First-principles data

An O monovacancy in aragonite calcium carbonate [Pnma] (Wyckoff position 8d at (0.09, 0.03, 0.82), chemical potential limit that minimizes the defect formation energy) was studied in r2SCAN with HSE06 band edges, where its formation energy with Fermi level at valence band top (charge +2) equals -2.31 eV, its formation energy with Fermi level at valence band top (charge +1) equals -0.53 eV, its formation energy with Fermi level at valence band top (charge 0) equals 1.94 eV, its formation energy with Fermi level at valence band top (charge -1) equals 6.88 eV and its formation energy with Fermi level at valence band top (charge -2) equals 12.26 eV. Within HSE06, Si vacancy in thortveitite (Sc2Si2O7) [C2/m] (remark: further charges may be stable) is found to have a transition level above valence band (-2/-4) of 3.27 eV and a transition level below conduction band (-2/-4) of 3.11 eV. Within HSE06, a (001)-oriented Sr2IrO5 surface [Pnma] (SrO termination above 2 O, from the bulk band edges) is found to have an ionization energy of 4.67 eV. Within HSE06, the F-Hf pair (F_i–Hf_Zr) in monoclinic zirconia (remark: Hf_Zr–F_i can rearrange into a lower defect; the host may rearrange around F_i(0); F_i can rearrange into a lower defect) is found to have a binding energy (positive if they attract) (between neutral defects) of -0.12 eV. Within r2SCAN+rVV10 with HSE06 band edges, In on the Mg site in AgMg2InTe4 [I-42m] (at the allowed chemical potentials that minimize its formation energy) is found to have a formation energy with Fermi level at valence band top (charge +1) of -0.90 eV and a formation energy with Fermi level at valence band top (charge -1) of 2.77 eV. a (111)-oriented Heusler Co2MnSn surface (Co termination above Sn and, on the other side, Mn termination above Co) was studied in r2SCAN, where its mean surface energy equals 2.15 J/m² and its mean tensile surface stress averaged over directions equals -0.7 N/m. Within r2SCAN, a (110)-oriented CdGeAsP surface [Cc] (a half layer of As termination above Cd and P and, on the other side, a half layer of As termination above Cd) is found to have a mean surface energy of 0.70 J/m² and a mean tensile surface stress averaged over directions of 2.0 N/m. Within r2SCAN, a (100)-oriented SnB4S7 surface [Pmn21] (BS2 termination above S, from the bulk band edges) is found to have an ionization energy of 5.90 eV. Within r2SCAN, a neutral Nb monovacancy in niobium phosphide [I41md] (niobium-rich environment) is found to have a unrelaxed formation energy of 5.02 eV and a change of net moment of 0.0 μB. Within HSE06, a (001)-oriented B2AsP surface [I-42d] (a half layer of B termination above AsP, from the bulk band edges) is found to have an ionization energy of 5.27 eV. Within r2SCAN with HSE06 band edges, C replacing O in CrVO4-type indium phosphate [Cmcm] (Wyckoff site 8f, x = 0, y = 0.25, z = 0.06) is found to have a zero phonon line (electron capture at charge +2) of 2.82 eV, a relaxation energy (electron capture at charge +2) of 1.45 eV, a mean phonon energy (electron capture at charge +2) of 103 meV, a lower bound on the Huang Rhys factor (electron capture at charge +2) of 14.1, a classical barrier to nonradiative capture (electron capture at charge +2) of 0.32 eV and an emission peak if radiative (electron capture at charge +2) of 1.37 eV. Within r2SCAN+rVV10 with HSE06 band edges, Mg replacing La in La3ZnGaSe7 [P63] (remark: further charges may be stable) is found to have a unpaired electrons (charge 0) of 1 and a unpaired electrons (charge -1) of 0.00. Ho replacing Ca in petedunnite (CaZnSi2O6) was studied in HSE06 (remark: 4f levels left out), where its transition level above valence band (+1/-1) equals 5.67 eV and its transition level below conduction band (+1/-1) equals 0.51 eV. Within r2SCAN+rVV10 with HSE06 band edges, S on the Bi site in bismuthinite (bismuth sulfide) [Pnma] (4c site (0.01, 0.25, 0.17)) is found to have a transition level above valence band (+1/-1) of 0.95 eV and a transition level below conduction band (+1/-1) of 1.04 eV. Within r2SCAN, a (0001)-oriented SrGeTeO6 surface [P312] (a half layer of Sr termination above 3 O) is found to have an outer atoms move out from slab middle (Sr) of -0.45 Å. Within r2SCAN with HSE06 band edges, interstitial H in Pb2NbO2(SeO3)2Cl [P21] is found to have a transition level above valence band (+1/-1) of 2.93 eV and a transition level below conduction band (+1/-1) of 0.66 eV.